Calculated properties

We ran r²SCAN on Al<sub>5</sub>GaO<sub>9</sub> [C2/m, monoclinic] and found that its ρ is 4.03 g/cm^3, its decomposition energy (negative if stable) is 25 meV per atom and its cohesive energy of the solid is 6.17 eV atom⁻¹.

We ran r2SCAN+rVV10 on Bi<sub>3</sub>SeS<sub>3</sub> [P2<sub>1</sub>/m, monoclinic] and found that its ρ is 6.76 g/cm^3, its decomposition energy (negative if stable) is 123 meV per atom, its cohesive energy of the solid is 3.10 eV atom⁻¹ and its total DOS at the Fermi energy is 0.27 per eV per atom.

When ZnRuLiSb [F-43m, cubic] is calculated with r2SCAN+rVV10, the ρ is 8.12 g/cm^3, the decomposition energy (negative if stable) is 191 meV per atom, the cohesive energy of the solid is 3.37 eV atom⁻¹ and the total DOS at the Fermi energy is 0.59 per eV per atom.

When Hf10Ge7 [P-31m] is calculated with r²SCAN, the ρ is 11.99 g/cm^3, the decomposition energy (negative if stable) is 26 meV per atom, the cohesive energy of the solid is 6.12 eV atom⁻¹ and the total DOS at the Fermi energy is 0.44 per eV per atom.

Experiment gives HgTeO3 (phase not stated) a density of 7.66 g/cm³. When HgTeO3 [P-1] is calculated with r²SCAN, the ρ is 7.87 g/cm^3, the decomposition energy (negative if stable) is 15 meV per atom and the cohesive energy of the solid is 3.07 eV atom⁻¹.

We ran r2SCAN+rVV10 on CsNi3In5 [P6/mmm] and found that its ρ is 6.40 g/cm^3, its decomposition energy (negative if stable) is 50 meV per atom, its cohesive energy of the solid is 3.39 eV atom⁻¹ and its total DOS at the Fermi energy is 0.31 per eV per atom.

Experimentally, MgTe (phase not stated) has a cohesive energy of 2.86 eV per atom (heats of formation). Experimentally, MgTe (wurtzite, P63mc) has a density of 3.85 g/cm³. When B8 MgTe is calculated with r²SCAN, the ρ is 4.80 g/cm^3, the decomposition energy (negative if stable) is 61 meV per atom and the cohesive energy of the solid is 2.99 eV atom⁻¹.

When W<sub>10</sub>Cr<sub>2</sub>N<sub>13</sub> [P4/mbm, tetragonal] is calculated with r²SCAN, the ρ is 12.82 g/cm^3, the decomposition energy (negative if stable) is 89 meV per atom, the cohesive energy of the solid is 6.43 eV atom⁻¹ and the total DOS at the Fermi energy is 0.21 per eV per atom.

We ran r2SCAN+rVV10 on BiBa<sub>3</sub>O<sub>5</sub> [P-1, triclinic] and found that its ρ is 6.77 g/cm^3, its decomposition energy (negative if stable) is 39 meV per atom and its cohesive energy of the solid is 4.97 eV atom⁻¹.

We ran r²SCAN on Al<sub>2</sub>Te<sub>2</sub>O<sub>9</sub> [R-3c, rhombohedral] and found that its ρ is 5.90 g/cm^3, its decomposition energy (negative if stable) is 76 meV per atom and its cohesive energy of the solid is 4.73 eV atom⁻¹.

We ran r2SCAN+rVV10 on CdHg<sub>4</sub>Te<sub>5</sub> [I-4, tetragonal] and found that its ρ is 7.43 g/cm^3, its decomposition energy (negative if stable) is 3 meV per atom, its cohesive energy of the solid is 1.91 eV atom⁻¹ and its total DOS at the Fermi energy is 0.00 per eV per atom.

When RbHf7Nb2N10 [R-3m] is calculated with r²SCAN, the ρ is 11.30 g/cm^3, the decomposition energy (negative if stable) is 74 meV per atom, the cohesive energy of the solid is 6.93 eV atom⁻¹ and the total DOS at the Fermi energy is 0.25 per eV per atom.

When Al<sub>10</sub>Ag<sub>6</sub>B [R3m, rhombohedral] is calculated with r²SCAN, the ρ is 5.73 g/cm^3, the decomposition energy (negative if stable) is 76 meV per atom, the cohesive energy of the solid is 3.45 eV atom⁻¹ and the total DOS at the Fermi energy is 0.27 per eV per atom.

We ran r²SCAN on Cd<sub>2</sub>Zr<sub>3</sub>B<sub>4</sub> [P-3m1, trigonal] and found that its ρ is 7.02 g/cm^3, its decomposition energy (negative if stable) is 36 meV per atom, its cohesive energy of the solid is 5.61 eV atom⁻¹ and its total DOS at the Fermi energy is 0.29 per eV per atom.

Measurements on Al3La (P63/mmc) find a density of 4.12 g/cm³ (X-ray density). We ran r²SCAN on Ni3Sn-type Al<sub>3</sub>La and found that its ρ is 4.08 g/cm^3, its decomposition energy (negative if stable) is -29 meV per atom, its cohesive energy of the solid is 4.16 eV atom⁻¹ and its total DOS at the Fermi energy is 0.34 per eV per atom.

When Al<sub>26</sub>NaB<sub>54</sub> [P6/mmm, hexagonal] is calculated with r²SCAN, the ρ is 3.16 g/cm^3, the decomposition energy (negative if stable) is 35 meV per atom, the cohesive energy of the solid is 5.34 eV atom⁻¹ and the total DOS at the Fermi energy is 0.11 per eV per atom.